formula & space group & system & method & remark & result \\
\hline
ClLi2RbSe & I4mm, no. 107 & - & GGA-PBEsol & doubtful: two programs disagree under PBEsol & Poisson's ratio (Hill average) 0.324 \\
MgCu2Zn & Fm-3m & on the lattice of MgAg2Zn & GGA-PBEsol & doubtful & Poisson's ratio (Hill average) 0.382; transverse speed of sound in a polycrystal 1.308 km/s; elastic Debye temperature 173.7 K \\
MnPd2 & Immm & - & GGA-PBEsol & not the ground state & Poisson's ratio (Hill average) 0.366; longitudinal speed of sound in a polycrystal 4.600 km/s; transverse speed of sound in a polycrystal 2.116 km/s; elastic Debye temperature 291.7 K \\
Cs3NaTe & Pm-3m & - & SOGGA & - & Poisson's ratio (Hill average) 0.295 \\
ZrRuFeSi & F-43m & - & GGA-PBEsol & - & Poisson's ratio (Hill average) 0.303; longitudinal speed of sound in a polycrystal 6.598 km/s; transverse speed of sound in a polycrystal 3.506 km/s; elastic Debye temperature 488.1 K \\
cubic perovskite CsMgCl$_3$ & Pm$\bar{3}$m & - & BEEF-vdW & - & Poisson's ratio (Hill average) 0.235; longitudinal speed of sound in a polycrystal 4.104 km/s; transverse speed of sound in a polycrystal 2.415 km/s; elastic Debye temperature 263.9 K \\
Ba$_2$FeInO$_6$ & Fm$\bar{3}$m & - & HSEsol & not the ground state & Poisson's ratio (Hill average) 0.256; longitudinal speed of sound in a polycrystal 6.365 km/s; transverse speed of sound in a polycrystal 3.643 km/s; elastic Debye temperature 517.1 K \\
TiCuCoAl & F$\bar{4}$3m & - & HSE & - & Poisson's ratio (Hill average) 0.337; longitudinal speed of sound in a polycrystal 6.298 km/s; transverse speed of sound in a polycrystal 3.121 km/s; elastic Debye temperature 447.3 K \\
RhPtAl$_2$ & Cmmm & - & GGA-PBEsol & - & Poisson's ratio (Hill average) 0.341; longitudinal speed of sound in a polycrystal 5.369 km/s; transverse speed of sound in a polycrystal 2.639 km/s; elastic Debye temperature 368.4 K \\
Sc$_3$SnO & Pm$\bar{3}$m & - & LDA & - & Poisson's ratio (Hill average) 0.336; longitudinal speed of sound in a polycrystal 5.694 km/s; transverse speed of sound in a polycrystal 2.829 km/s; elastic Debye temperature 371.4 K \\
LaAgSn & F-43m & - & r²SCAN & - & Poisson's ratio (Hill average) 0.308; longitudinal speed of sound in a polycrystal 3.831 km/s; transverse speed of sound in a polycrystal 2.018 km/s; elastic Debye temperature 220.4 K \\
CoIn$_4$ & Pm$\bar{3}$m & - & GGA-PBEsol & - & Poisson's ratio (Hill average) 0.339; longitudinal speed of sound in a polycrystal 3.644 km/s; transverse speed of sound in a polycrystal 1.798 km/s; elastic Debye temperature 209.1 K \\